DFT results

According to PBEsol, CsCl-type MgRh has a lowest principal resistivity ρ_min at room temperature (phonon scattering only) of 5.09 μΩ·cm, a ratio of the largest to the smallest principal resistivity of 1.00, a resistivity due to phonon scattering at 77 K, calculated with Ziman's formula of 0.93 μΩ·cm, a phonon-limited TCR at room temperature of 0.35 % per K, an electron mean free time in the Drude model at room temperature of 19.6 fs and a DFT-PBEsol intraband plasma frequency of 7.00 eV. At the r2SCAN, for the best-conducting or the mean polarisation level, NbMoSeS2 (P21/m, #11) (remark: above a zero of ε1 at 0.92 eV that is too damped to count) shows a lowest plasmon energy ħω_p (highest-conductivity or averaged polarization) of 22.58 eV. At the r2SCAN+rVV10 level, CsInF3 (Fm-3m, #225) shows an energy relative to competing phases of 51 meV/atom. At the r2SCAN level, NBT (NaBiTi2O6) (P4mm, #99) shows a net magnetization of 0.00 μB per atom.